Simulation summary

Calculations on RuCuAl<sub>2</sub> (Fm-3m, No. 225) with PET-OMAD-S (machine-learned potential) yield a G<sub>VRH</sub> of 34.71 GPa, a Hill-averaged Young's modulus of 97.24 GPa, an elastic stiffness coefficient c<sub>11</sub> of 166.8 GPa, an elastic stiffness coefficient c<sub>12</sub> of 161.3 GPa, an elastic stiffness coefficient c<sub>44</sub> of 102.9 GPa and a Voigt-Reuss-Hill Poisson ratio ν<sub>VRH</sub> of 0.401. Calculations on MgZnO<sub>2</sub> (P4/mmm, No. 123) (uniaxial strain ε = +3% along [110]) with optB88-vdW yield a volume per atom of 9.9 Å^3/atom. Calculations on CsRb<sub>3</sub>Na<sub>4</sub>Se<sub>2</sub>Te<sub>2</sub> (I4mm, No. 107) with PBEsol yield a compression modulus of 19 GPa. With PBEsol, we obtain for B<sub>2</sub>NP (P3m1, No. 156) (16 GPa) a volume per atom of 8.1 Å^3/atom. Calculations on Pb3O4 (Pbam) (+4.5% uniaxial strain along [010]) with r²SCANh yield a calculated E<sub>g</sub>^dir of 2.488 eV. With r2SCAN, we obtain for silver aluminium selenide (AgAlSe<sub>2</sub>) (P-4m2, No. 115) ((001) plane strained biaxially by +2.4%) a cell parameter a of 4.033 Å, a c of 6.145 Å, a calculated density of 4.865 g/cm^3, a mean nearest-neighbor separation of 2.484 Å, a shortest Al nearest-neighbour distance of 2.429 Å and a distance from aluminum to the furthest atom in its first coordination sphere of 2.429 Å. Experiment gives unstrained AgAlSe2 (chalcopyrite, I-42d) a density of 5.07 g/cm³ (X-ray). Calculations on CuZn<sub>2</sub>Ga (P6<sub>3</sub>/mmc, No. 194) with PET-OMat-S (machine-learned potential) (remark: without LO-TO splitting) yield an ω<sub>max</sub>(Γ) of 210 cm-1. Calculations on Sr<sub>2</sub>TaNO<sub>3</sub> (Cmcm, No. 63) with LDA yield a calculated E<sub>g</sub>^dir of 0.934 eV. Calculations on CaAu<sub>2</sub> (Imma, No. 74) with PET-OMat-S (machine-learned potential) (remark: without LO-TO splitting) yield an ω<sub>max</sub>(Γ) of 177 cm-1. With HISS, we obtain for Ca<sub>2</sub>Pd<sub>3</sub>Si (R-3m, No. 166) a calculated band-gap energy of 0.00 eV. Calculations on monoclinic Al₄GaInN₄P₂ (No. 8) with MS1 (remark: doubtful: it includes the strain energy of another functional's geometry) yield an E<sub>f</sub> of -0.54 eV atom⁻¹. With r2SCAN, we obtain for Ta<sub>2</sub>Mn<sub>3</sub>Si (R-3m, No. 166) a density of states within about 0.2 eV of the Fermi energy of 0.734 states/eV per atom, a spin polarization near E<sub>F</sub> of 10.06 % and a largest single-site spin moment (m<sub>max</sub>) of 1.782 Bohr magnetons. Calculations on ScY<sub>2</sub>P (R-3m, No. 166) with HSE06 (remark: doubtful: it includes the strain energy of another functional's geometry) yield an E<sub>f</sub> of -0.74 eV atom⁻¹. Calculations on La<sub>3</sub>YSc<sub>4</sub>Sb<sub>4</sub> (I4mm, No. 107) (sheared by +5.4% between the [001] and [100] axes) with r2SCAN yield a density of states within about 0.4 eV of the Fermi energy of 0.975 states/eV per atom, a strain energy of 8.428 meV per atom and a shearing stress (τ) of 1.750 GPa. With PBEsol, we obtain for B5N3As2 (Imm2) a reflectivity at 589 nm of 23.64 %, a 589 nm extinction coefficient of 0.265, a refractive index at 193 nm of 3.235 and a 193 nm extinction coefficient of 1.877. With GW (G₀W₀@PBEsol), we obtain for Rb<sub>3</sub>BAs<sub>2</sub> (C2/c, No. 15) a calculated band-gap energy of 2.38 eV.